Simulation summary

ordered Hf₀.₅Ti₀.₅Se₂ (space group Pc, #7) / DFT (r2SCAN) / energy of formation -1.20 eV per atom
TaNb3O10 (space group Pm) / MACE-MPA-0 (machine-learned potential) / energy of formation -2.73 eV per atom